According to MACE-MPA-0 (machine-learned potential), CsRb5Au2Ge8 (space group Pmm2) has a shear modulus (Hill average) of 8.85 GPa, a Young's modulus (Hill average) of 22.77 GPa, a highest zone-centre vibration of the computed cell of 233.8 cm⁻¹, an energy of mixing from Rb3AuGe4 and Cs3AuGe4 in the Pmmn structure of 3.362 meV/atom, a Poisson's ratio (Hill average) of 0.286 and a longitudinal speed of sound in a polycrystal of 2.531 km/s.